{"compound": "Ba₂FeNi₃P₈", "space_group": "No. 115", "method": "r²SCAN", "net spin moment [μB/atom]": 0.1}
{"compound": "TiScBr6", "space_group": "R-3", "method": "r2SCAN+D3(BJ)", "net spin moment [μB/atom]": 0.1}
{"compound": "L21 CeAu₂In", "method": "GGA-PBEsol", "net spin moment [μB/atom]": 0.1}
{"compound": "HfTi2CrC4", "space_group": "C2/m", "method": "WC", "net spin moment [μB/atom]": 0.2}
{"compound": "Sr₂VO₃", "space_group": "No. 12", "method": "GGA-PBEsol", "net spin moment [μB/atom]": 0.0}
{"compound": "IrCo3Ru", "space_group": "R3m", "method": "r²SCAN", "net spin moment [μB/atom]": 1.5}
{"compound": "Fe₄NiGa₂", "space_group": "No. 166", "system": "biaxial ε∥ = +1.5%, (0001) plane", "method": "optB88-vdW", "net spin moment [μB/atom]": 1.2}
{"compound": "Fe5Ni6Sn", "space_group": "C2/m", "method": "HSE12s", "net spin moment [μB/atom]": 1.7}
{"compound": "TiMnSe4", "space_group": "C2/m", "method": "r2SCAN+rVV10", "net spin moment [μB/atom]": 0.5}
{"compound": "CdMnS₂", "space_group": "No. 8", "system": "biaxial ε∥ = -0.5%, (100) plane", "method": "LDA", "net spin moment [μB/atom]": 0.0}
{"compound": "CaMn₂O₃", "space_group": "No. 65", "system": "using the CaCu₂O₃ cell parameters", "method": "LDA", "net spin moment [μB/atom]": 1.2}
{"compound": "Mn₃P", "space_group": "No. 82", "system": "uniaxially strained by +0.8% along [001]", "method": "r²SCAN", "net spin moment [μB/atom]": 2.4}
{"compound": "Sc4RhCo2Hg", "space_group": "R-3m", "system": "-1.2% biaxial strain in the (0001) plane", "method": "GGA-PBEsol", "net spin moment [μB/atom]": 0.0}
{"compound": "KVF₂Cl₂", "space_group": "No. 123", "method": "GGA-PBEsol", "net spin moment [μB/atom]": 0.3}
{"compound": "MnMoO₄", "space_group": "No. 125", "system": "using the CaMoO₄ cell parameters", "method": "HSE06", "net spin moment [μB/atom]": 0.8}
{"compound": "WCoNi₆", "space_group": "No. 69", "method": "r²SCAN", "net spin moment [μB/atom]": 0.4}
{"compound": "Fe₂Pd₃Pt₂Ni", "space_group": "No. 25", "method": "GGA-PBEsol", "net spin moment [μB/atom]": 1.0}
{"compound": "NpPd₂Si₂", "space_group": "No. 139", "system": "biaxial ε∥ = +1.2%, (110) plane", "method": "LDA", "remark": "not the ground state", "net spin moment [μB/atom]": 0.7}
{"compound": "Fe3CoSi4", "space_group": "R3", "system": "+3.6% biaxial strain in the (0001) plane", "method": "WC", "net spin moment [μB/atom]": 0.3}
{"compound": "Cr5Ge3C", "space_group": "P63/mcm", "system": "-3.6% uniaxial strain along [0001], other dimensions held", "method": "GGA-PBEsol", "net spin moment [μB/atom]": 0.0}
{"compound": "NiPt3", "space_group": "P4/mmm", "method": "rSCAN", "remark": "not the ground state", "net spin moment [μB/atom]": 0.6}
{"compound": "MnV₂S₂Se₂", "space_group": "No. 12", "system": "all spins aligned parallel", "method": "MGGAC", "net spin moment [μB/atom]": 0.9}
{"compound": "CrPd₃", "space_group": "No. 139", "system": "biaxial ε∥ = -0.8%, (001) plane", "method": "rMS-RPBEl", "net spin moment [μB/atom]": 0.8}
{"compound": "Fe₃Si", "space_group": "No. 225", "method": "r²SCAN", "net spin moment [μB/atom]": 1.6, "lab value": "saturation moment per atom = 1.21 μB (D0_3 (AlFe3 type), 6.5 K)"}
{"compound": "CeSn", "space_group": "Pm-3m", "method": "HSE06", "net spin moment [μB/atom]": 0.6}
{"compound": "Hf₄Cr₃C₂N₅", "space_group": "No. 160", "method": "LDA", "net spin moment [μB/atom]": 0.5}
{"compound": "Ru₂Co₅Ni₃", "space_group": "No. 156", "method": "r²SCAN", "net spin moment [μB/atom]": 1.2}
{"compound": "beta-oxygen (O)", "method": "LDA", "net spin moment [μB/atom]": 1.0}
{"compound": "HfCrRuAl", "space_group": "F-43m", "system": "spins tetrahedral", "method": "LDA", "net spin moment [μB/atom]": 0.0}
{"compound": "Ca₂RhZnO₆", "space_group": "No. 12", "method": "PBEsol+SOC", "net spin moment [μB/atom]": 0.3}
{"compound": "FeNi₇B₄", "space_group": "No. 35", "system": "+3% shear deformation between [001] and [010]", "method": "PBEsol+SOC", "net spin moment [μB/atom]": 0.2}
{"compound": "C30H15IN9", "space_group": "P1", "system": "at 2 GPa", "method": "HSE06+D3(BJ)", "remark": "doubtful: a missing or small moment may come from starting with too little spin, or none", "net spin moment [μB/atom]": 0.0}